[r2SCAN ΔSCF on r2SCAN+rVV10 geometries] amorphous HfO2 with a surface OH density of 6.7 nm⁻², Si atom (in I3Si; bonded to 3 I, and to O of the surface) of reacted SiI4 (split into I3Si (on O) and I (on Hf)), θ = 0.84 nm⁻² (remark: its lab check passed, but had no case like this; one small patch, and a learned potential made the glass; other products may be lower): core-level Si 2p3/2 binding energy (from the vacuum level of the adsorbate-free surface, calibrated to one measured line) = 106.87 eV
[HSE06 ΔSCF on r2SCAN+rVV10 geometries] bare monoclinic ZrO2(-111), Si atom (bonded to O and 3 C) of intact adsorbed SiMe3(OMe), coverage 0.75 per nm² (remark: its lab check passed, but had no case like this; at best metastable, as a reacted form is lower): core-level Si 2p3/2 binding energy (from the vacuum level of the adsorbate-free surface, calibrated to one measured line) = 106.71 eV
[PBEsol ΔSCF on r2SCAN+rVV10 geometries] α-cristobalite SiO2(101) surface with 4.9 single silanol groups per nm², Si atom (in a molecule with no bond to the surface; bonded to 3 H and N) of intact adsorbed SiH3(NMe2), θ = 0.61 nm⁻² (remark: its lab check passed, but had no case like this): core-level Si 2p3/2 binding energy (from the vacuum level of the adsorbate-free surface, calibrated to one measured line) = 106.77 eV, core-level Si 2p3/2 binding-energy shift (relative to the substrate's own line) = -1.63 eV
[HSE06 ΔSCF on r2SCAN+rVV10 geometries] H:Si0.5Ge0.5(100)-(2×1) with both atoms of every dimer singly H-terminated, surface Si atom (bonded to H, Si and Ge, and to N of the adsorbate; level with the adsorbate-free surface's top heavy atom) beside reacted Al(NMe2)3 (inserted into a surface Ge-Si bond), θ = 0.82 nm⁻² (remark: its lab check passed, but had no case like this; one random arrangement of the alloy; other products may be lower): core-level Si 2p3/2 binding energy (from the vacuum level of the adsorbate-free surface, calibrated to one measured line) = 105.10 eV, core-level Si 2p3/2 binding-energy shift (relative to the substrate's own line) = 1.10 eV
[r2SCAN ΔSCF on r2SCAN+rVV10 geometries] β-Si3N4 (0001) surface without adsorbates, surface Si atom (bonded to 3 N, and to N of the adsorbate; 0.3 Å below the adsorbate-free surface's top heavy atom) beside intact adsorbed N2O, θ = 0.67 nm⁻² (remark: its lab check passed, but had no case like this; the surface is metastable, as it has a lower form): core-level Si 2p3/2 binding energy (from the vacuum level of the adsorbate-free surface, calibrated to one measured line) = 107.36 eV, core-level Si 2p3/2 binding-energy shift (relative to the substrate's own line) = 0.55 eV, initial-state part of the Si 2p3/2 shift (relative to the substrate's own line) = 0.65 eV, final-state (screening) part of the Si 2p3/2 shift (relative to the substrate's own line) = -0.10 eV
[r2SCAN ΔSCF on r2SCAN+rVV10 geometries] OH/H-terminated Si(100)-(2×1) (one of each per dimer, all OH on the same side of the dimer row), surface Si atom (bonded to O and 2 Si, and to I of the adsorbate; 0.8 Å below the adsorbate-free surface's top heavy atom) beside reacted HI (split into I (on Si) and H (on Si)), θ = 0.85 nm⁻² (remark: its lab check passed, but had no case like this; the surface is metastable, as it has a lower form; other products may be lower): core-level Si 2p3/2 binding energy (from the vacuum level of the adsorbate-free surface, calibrated to one measured line) = 105.28 eV, core-level Si 2p3/2 binding-energy shift (relative to the substrate's own line) = 1.71 eV, initial-state part of the Si 2p3/2 shift (relative to the substrate's own line) = 1.27 eV, final-state (screening) part of the Si 2p3/2 shift (relative to the substrate's own line) = 0.44 eV
[r2SCAN ΔSCF on r2SCAN+rVV10 geometries] clean NiSi(010) surface (indexed in Pnma with b as the shortest axis), Si atom (in C3H10NSi; bonded to N and 3 C) of reacted SiMe3(NHSiMe3) (split into C3H9Si (on Si) and C3H10NSi (on Si)), θ = 0.44 nm⁻² (remark: its lab check passed, but had no case like this; the thin slab distorts; the surface is metastable, as it has a lower form; other products may be lower): core-level Si 2p3/2 binding energy (from the Fermi level, calibrated to one measured line) = 100.42 eV, core-level Si 2p3/2 binding-energy shift (relative to the substrate's own line) = 0.85 eV, initial-state part of the Si 2p3/2 shift (relative to the substrate's own line) = -0.96 eV, final-state (screening) part of the Si 2p3/2 shift (relative to the substrate's own line) = 1.81 eV
[HSE06 ΔSCF on r2SCAN+rVV10 geometries] hydroxylated α-Al2O3(1-102) (4.1 terminal OH/nm², 4.1 bridging OH/nm²), Si atom (in ClH2Si; bonded to 2 H and Cl, and to O of the surface) of reacted SiH2Cl2 (split into ClH2Si (on O) and Cl (on Al)), θ = 0.82 nm⁻² (remark: its lab check passed, but had no case like this; other products may be lower): core-level Si 2p3/2 binding energy (from the vacuum level of the adsorbate-free surface, calibrated to one measured line) = 108.27 eV